DFT results

| Compound | Space group | Functional | Mean density of states in a window of roughly ±0.4 eV centred on EF [states/eV per atom] |
|---|---|---|---|
| Sr2Ag | No. 12 | BEEF-vdW | 0.861 |